Simulation summary

Mn3Pb [P6_3/mmc]; DFT-PBEsol; density of states N(E) averaged over approximately EF ± 0.2 eV: 1.346 states/eV per atom; electron spin polarization in an energy window around EF: 38.24 %; maximum local spin moment: 1.602 μB
Ag2HgO4Si [I-42m]; DFT-r2SCAN; density of states N(E) averaged over approximately EF ± 0.2 eV: 0.187 states/eV per atom